Relaxed structures from a DFT study of a free-standing 1.21 nm thick (110) film of Rh (Fm-3m); 9 atomic layers, with 9.8 H atoms/nm² adsorbed in an ordered layer on the top face

They can include metastable forms, forms that only their symmetry keeps from distorting, and reference structures, such as a clean host or a free molecule. Many lattices were held, and may come from another functional.

A film (1 H and 9 Rh atoms), relaxed in PBEsol:
10
Lattice="2.6902 0 0 0 3.8045 0 0 0 25.8" pbc="T T F"
Rh 0.038 0.005 7.677
Rh 1.386 1.907 8.878
Rh 0.045 0.005 10.229
Rh 1.395 1.907 11.573
Rh 0.053 0.004 12.877
Rh 1.402 1.906 14.197
Rh 0.06 0.005 15.528
Rh 1.409 1.906 16.88
Rh 0.064 0.004 18.119
H 0.064 1.909 18.33

A film (1 H and 9 Rh atoms), relaxed in PBEsol:
10
Lattice="2.6902 0 0 0 3.8045 0 0 0 25.8" pbc="T T F"
Rh 0.143 0.011 7.728
Rh 1.488 1.914 8.921
Rh 0.143 0.011 10.286
Rh 1.488 1.914 11.623
Rh 0.143 0.011 12.924
Rh 1.488 1.914 14.251
Rh 0.143 0.011 15.579
Rh 1.488 1.914 16.918
Rh 0.143 0.011 18.209
H 1.488 0.011 19.317

A film (1 H and 9 Rh atoms), relaxed in r2SCAN:
10
Lattice="2.6902 0 0 0 3.8045 0 0 0 25.8" pbc="T T F"
Rh 0.143 0.011 7.662
Rh 1.488 1.914 8.87
Rh 0.143 0.011 10.244
Rh 1.488 1.914 11.605
Rh 0.143 0.011 12.913
Rh 1.488 1.914 14.257
Rh 0.143 0.011 15.604
Rh 1.488 1.914 16.954
Rh 0.143 0.011 18.269
H 1.488 0.011 19.375

A film (1 H and 9 Rh atoms, net moment 0.6 μB), relaxed in r2SCAN:
10
Lattice="2.6902 0 0 0 3.8045 0 0 0 25.8" pbc="T T F"
Rh 0.143 0.011 7.658
Rh 1.488 1.914 8.865
Rh 0.143 0.011 10.252
Rh 1.488 1.914 11.606
Rh 0.143 0.011 12.913
Rh 1.488 1.914 14.259
Rh 0.143 0.011 15.602
Rh 1.488 1.914 16.955
Rh 0.143 0.011 18.269
H 1.488 0.011 19.377

A film (1 H and 9 Rh atoms), relaxed in PBEsol:
10
Lattice="2.6902 0 0 0 3.8045 0 0 0 25.8" pbc="T T F"
Rh 2.677 0.058 7.661
Rh 1.332 1.961 8.857
Rh 2.677 0.053 10.216
Rh 1.332 1.957 11.557
Rh 2.677 0.059 12.861
Rh 1.332 1.953 14.183
Rh 2.677 0.04 15.517
Rh 1.332 1.983 16.856
Rh 2.677 0.068 18.108
H 1.332 1.109 18.683

A film (1 H and 9 Rh atoms), relaxed in r2SCAN:
10
Lattice="2.6902 0 0 0 3.8045 0 0 0 25.8" pbc="T T F"
Rh 2.677 0.148 7.539
Rh 1.332 2.051 8.747
Rh 2.677 0.15 10.119
Rh 1.332 2.054 11.48
Rh 2.677 0.154 12.787
Rh 1.332 2.056 14.13
Rh 2.677 0.152 15.478
Rh 1.332 2.061 16.828
Rh 2.677 0.159 18.143
H 1.332 0.256 19.248

A film (1 H and 9 Rh atoms, net moment 0.6 μB), relaxed in r2SCAN:
10
Lattice="2.6902 0 0 0 3.8045 0 0 0 25.8" pbc="T T F"
Rh 2.677 0.149 7.533
Rh 1.332 2.052 8.741
Rh 2.677 0.151 10.127
Rh 1.332 2.054 11.481
Rh 2.677 0.153 12.788
Rh 1.332 2.055 14.134
Rh 2.677 0.152 15.476
Rh 1.332 2.061 16.829
Rh 2.677 0.159 18.143
H 1.332 0.254 19.248
